Simulation summary

At the HSE level, the (001) surface plane of LaRuSn (C2/m) (14.9 Å thick film) shows a calculated E_gap of 0.00 eV.
At the HSE level, the (010) surface of LaY3S6 (P21/m) (7.9 Å film) shows a calculated E_gap of 2.95 eV.
According to GGA-PBEsol, Al3N2P (Cmc2_1) has a calculated E_gap of 2.41 eV.
According to GGA-PBEsol, Ba2SmCu3O6 (P4/mmm) has a calculated E_gap of 0.00 eV.
At the HSE12s+SOC level, the (100) surface plane of Mg2Cd2ZnS5 (Imm2) (8.0 Å thick film) shows a calculated E_gap of 3.33 eV.
According to rVV10, a two-dimensional (2D) nanosheet of Mn2SSe2 (R-3m) (layer number N = 1) has a calculated E_gap of 0.00 eV.
At the r²SCAN level, the (010) surface plane of VMoAs4 (Cm) (4.9 Å thick film) shows a calculated E_gap of 0.00 eV.
According to GGA-PBEsol, a (10-10)-oriented film of Ti3Nb3GeSi2 (~12 Å thick, indexed on the ordered crystal's axes, outermost Si replaced by Pt) has a calculated E_gap of 0.00 eV.
At the HSE level, the (100) surface plane of LaPdNiGe2 (P4/nmm) (8.4 Å thick film) shows a calculated E_gap of 0.00 eV.
According to GGA-PBEsol, the (110) surface plane of BiAlTe3 (P2_1/m) (11.1 Å thick film) has a calculated E_gap of 1.15 eV.
According to HISS+SOC, the (100) surface plane of La2AgCu (Pmn2_1) (9.4 Å thick film) has a calculated E_gap of 0.00 eV.
At the HISS level, the (10-10) surface plane of GaBiTe2 (R-3m) (7.6 Å thick film) shows a calculated E_gap of 0.77 eV.
According to TM, the (100) surface of SrMg2AuGa (I4mm) (8.9 Å film) has a calculated E_gap of 0.00 eV.
At the GGA-PBEsol level, Ga8SiGe3O4 (C2) shows a calculated E_gap of 0.00 eV.
At the HISS level, Nb3V3CoRh (R3) shows a calculated E_gap of 0.00 eV.
According to LDA, a (11-20)-oriented film of BaRhCu2 (~8 Å thick, indexed on the ordered crystal's axes) has a calculated E_gap of 0.00 eV.
According to HISS, the (100) surface plane of In4AlSb5 (I-4m2) (9.1 Å thick film) has a calculated E_gap of 1.48 eV.
At the rev-vdW-DF2 level, Hf2PtSe4Te2 (Cm) shows a calculated E_gap of 0.16 eV.
According to LDA, the (110) surface plane of TiVMoCo (F-43m) (6.3 Å thick film) has a calculated E_gap of 0.00 eV.
At the PBEsol+DMFT level, Rh3Ru4Ti (Pmm2) shows a calculated E_gap of 0.00 eV.
Experiment gives bulk Np (β, P4/nmm) a band gap of 0 eV (metallic, no gap). At the HSE level, the (100) surface plane of neptunium (P4/nmm) (4.6 Å thick film) shows a calculated E_gap of 0.00 eV.
At the HSE level, the (11-20) surface plane of SrCa2Zn2Ga2 (R-3m) (9.0 Å thick film) shows a calculated E_gap of 0.00 eV.
According to BEEF-vdW, TlCuTiSe3 (P2_1/m) has a calculated E_gap of 0.22 eV.
At the HSE level, SnSi2Ge3 (C2/m) shows a calculated E_gap of 0.45 eV.
At the HSE level, a (10-11)-oriented film of Zr3O2 (around 12 angstroms thick, outermost zirconium swapped out for tin) shows a calculated E_gap of 0.00 eV.
According to HSE, YScO4 (Cm) has a calculated E_gap of 5.37 eV.
As measured, BaTiO3 (tetragonal, P4mm) has a band gap of 3.3 eV. According to B3LYP, BTO (Amm2) has a calculated E_gap of 3.89 eV.
At the PBEsol+DMFT level, Zr2Ti2Al3 (Cmmm) shows a calculated E_gap of 0.00 eV.
According to HSE, Tl4InBr5 (I4/m) has a calculated E_gap of 2.60 eV.
According to GGA-PBEsol, Ir3InAl2 (P4/mmm) has a calculated E_gap of 0.00 eV.
According to HSE12s, W4Mo4Cr (Fmmm) has a calculated E_gap of 0.00 eV.
At the HSE12s+SOC level, a sheet of HfSeH2 (R-3m) (1 layer) shows a calculated E_gap of 1.55 eV.